Calculated properties

Task: estimate the transition-state theory on rev-vdW-DF2//r²SCAN+rVV10 (no better than guessing on published processes) result for the initial uptake of HfCl4 after the inhibitor (dimethylamino)trimethylsilane (100 Pa; a layer with a one-molecule gap in each cell wherever it stays) on Ru(0001), with a full layer of H in fcc hollows versus amorphous SiO2 with 4.1 OH per nm² (partial pressure of the precursor: 10 Pa) (remark: this method missed its lab check on sticking probabilities; first steps on ideal surfaces, not a film's selectivity; one patch of a glass that a learned potential made; the limits are for a further step that takes 1 s or no time; the slab has a lower form; this approach missed its lab check on selectivity; uptake on SiO2 may be too high).
Answer: lower limit of log10 of the uptake rate on H-covered Ru over that on SiO2 (150 °C) -15.0, lower limit of log10 of the uptake rate on H-covered Ru over that on SiO2 (250 °C) -14.5, upper limit of log10 of the uptake rate on H-covered Ru over that on SiO2 (150 °C) -10.3 and upper limit of log10 of the uptake rate on H-covered Ru over that on SiO2 (250 °C) -8.3

Q: What does RPBE//rev-vdW-DF2 give for the elementary step cyclo[C(CH₂CH₃)CH(O)CHCHCHCH]* → cyclo[C(CH₂CH₂)CH(O)CHCHCHCH]* + H* on the Ru(101̄1) surface?
A: The activation barrier from the adsorbed reactant is 0.81 eV.